Calculated properties

DFT (r2SCAN) gives CoPt3Ni4 (space group P4/mmm) a bulk modulus of 230 GPa.
DFT (PBEsol) gives Nb4Mo3Ru (space group Pmmm) a bulk modulus of 240 GPa.
PET-OMat-S (machine-learned potential) predicts that ordered CGe3.5Si1.5 (space group P3m1) has a bulk modulus of 79 GPa.
hybrid DFT (HSE06) gives Sr2PbSiCl2 (space group C2/c) a bulk modulus of 24 GPa.